Calculated properties

α-cristobalite SiO2(101) with 4.9 single silanols per nm², band of the bend of OH bonded to Al (mixed with the motion of the slab's own bonds; the lower in wavenumber of 2 such; one mode per cell) at the reacting site before the step Al-O-H* + HfCl4 → Al-O-HfCl3* + HCl (earlier: AlMe3 monomer binds at O-H and loses Me as CH4, then H2O replaces the grafted group's Me with OH, releasing CH4 (twice)), 1.6 nm² cell by GGA-PBEsol (remark: not checked against measurements; less sure, as it couples to atoms that were held; rough, from few k-points) → per-cell infrared absorption intensity summed over x and y in the surface plane 100 km/mol
Si3H8* → SiH3SiH2SiH2* + H* step on Si-terminated t-MoSi2(112) at a N(CH3)2 precoverage of 4.0 nm⁻², 1.24 nm² surface supercell by optB88-vdW//rev-vdW-DF2 (remark: the same calculation in rev-vdW-DF2 missed its lab check on clean surfaces' barriers) → activation barrier relative to the adsorbed reactant 0.93 eV, reverse barrier referenced to the products adsorbed separately 1.37 eV, transition-state level on the energy profile, with the gas-phase reactant as zero 0.32 eV
wurtzite ZnO, sulfur–lithium complex (S(O)–Li(Zn)), charge 0, spin 1/2, about Cs symmetry, nucleus: O with 1 Li at 1.87 Å and 3 Zn at 1.94 to 1.95 Å, 3.19 Å from the atom with the most spin, mean of 2 alike by HSE (remark: this charge is never the stable one) → N_p↑ − N_p↓ in the atom's PAW sphere 0.043 electrons
unpassivated a-Al2O3, one impact of a neutral 25 eV Ar atom, normal incidence, aimed at a point 0.1 Å from the middle of the widest gap between the top atoms, trajectory passing 0.60 Å from O 1.6 Å below the top and 1.78 Å from Al 1.7 Å below the top, slab at 0 K by PBEsol on r2SCAN geometries (remark: not checked against measurements; one trajectory, not a mean; a learned potential made the glass; too near zero to tell its sign) → reaction energy for initial slab + free projectile → relaxed slab + outgoing species at rest 0.06 eV
m-HfO2(010) sandwiched by Pt(111) electrodes, O atom (bonded to 4 Hf at 2.09 to 2.69 Å; 2.5 Å from the defect's centre; 4.3 Å into the monoclinic HfO2(010) from the electrode's outer plane) at interstitial F (1.9 Å into the monoclinic HfO2(010) from the electrode's outer plane) in a stack by r2SCAN ΔSCF (remark: atoms' shifts narrowly missed their lab check; one small model of the interface; the oxide's binding energies are probably too high) → O 1s CEBE (zero at E_F, scale calibrated to one measured line) 530.16 eV
In-Ga-Zn oxide (amorphous, 2:3:1 metal atomic ratio), Ga atom (with a share of the trapped electrons; neighbours O at 1.90, 1.96 and 2.01 Å; nearest metal Ga at 2.62 Å; 1.43 Å from the defect) at an O vacancy with one H 2.9 Å away (charge -1; as H on metal; the missing O was bonded to 1 In and 2 Ga; the metals nearest to the vacant site are Ga at 1.4 Å, Ga at 1.6 Å, In at 2.2 Å, Ga at 2.8 Å and Ga at 3.5 Å) by r²SCAN (remark: not checked against measurements; a learned potential made the glass; metals trap two of the electrons, and in HSE06 such forms are almost never as stable as charge +1; without the cell's charged background, about 0.2 eV higher per unit of positive charge; with the core hole its sign may differ) → ΔE_B(Ga 1s, initial state) with respect to the pristine-film Ga average 0.31 eV, initial-state Ga 1s core-level binding energy shift relative to the same atom in the defect-free structure 0.06 eV
Cu on Ga's site near the interface of amorphous Al2O3 on amorphous InGa3Zn2O8, 0.4 Å into the amorphous InGa3Zn2O8 from interface 1, at a site bonded to 4 O by HSE (remark: one site in one model; a metastable level) → 0/-1 CTL referenced to the VBM of amorphous InGa3Zn2O8 1.29 eV, trap depth below the conduction band of amorphous InGa3Zn2O8, 0/-1 transition 1.58 eV, 0/-1 CTL referenced to the VBM of amorphous Al2O3 1.03 eV, trap depth below the conduction band of amorphous Al2O3, 0/-1 transition 4.41 eV
NH3* + I* → NH2* + HI* on Mo(111) by r2SCAN+rVV10//rev-vdW-DF2 (remark: not checked against measurements) → reaction energy E_rxn, non-interacting separate adsorbates 1.87 eV
tetragonal (P4mm) PbZr0.5Ti0.5O3(001) sandwiched between short-circuited V(001) electrodes, 16 cation planes thick, ending in (Zr,Ti)O2 below and PbO above, ordered alloy, bcc V strained to fit the film, single domain, polarized toward the top interface, planes counted from the interface that the polarization points away from by r2SCAN+rVV10 (remark: not checked against measurements; the electrode is strained by up to 5.3%) → g(E_F) for cation layer 13 0.0014 per eV per cation, g(E_F) for cation layer 14 0.013 per eV per cation, g(E_F) for cation layer 15 0.041 per eV per cation, g(E_F) for cation layer 16 0.27 per eV per cation
bare, unpassivated (10-10) GaN, C atom (in C4H10AlO; bonded to H, O and 2 C) of reacted AlMe2(OiPr) (split into C4H10AlO (on Ga and N) and CH3 (on Ga)), adsorbate coverage of 1.01 per nm² by PBEsol ΔSCF on r2SCAN+rVV10 geometries (remark: not checked against measurements; other products may be lower) → C 1s binding energy shift relative to C bonded to H, O and 2 C in gas-phase AlMe2(OiPr) -0.30 eV
intermetallic Al3Zr (space group I4/mmm), vacancy–carbon complex (Va(Zr)–C(i)), Al3Zr-type structure by r²SCAN (remark: not checked against measurements) → formation energy relative to the most stable C site in the extreme Al-rich limit, where a native defect has zero formation energy 0.00 eV, formation energy relative to the most stable C site in the extreme Zr-rich limit, where a native defect has zero formation energy 2.70 eV, formation energy above that of the most favorable C site, for chemical potentials at the middle of their allowed range 1.30 eV
NH2- and NH-containing a-Si3N4 in a rearranged atomic configuration, one impact of a neutral 50 eV Ar atom, perpendicular incidence, path 1.32 Å from one N lying 3.1 Å below the top and 1.86 Å from a second N lying 2.8 Å below the top, slab temperature 0 K by r2SCAN molecular dynamics (remark: one trajectory, not a mean; a learned potential made the glass) → shortest distance reached between the projectile and any hydrogen atom 1.90 Å, shortest distance reached between the projectile and any nitrogen atom 1.74 Å, shortest distance reached between the projectile and any silicon atom 1.41 Å, maximum recoil energy E_r,max of Si slab atoms 12.04 eV, maximum recoil energy E_r,max of N slab atoms 10.38 eV, maximum recoil energy E_r,max of H slab atoms 1.79 eV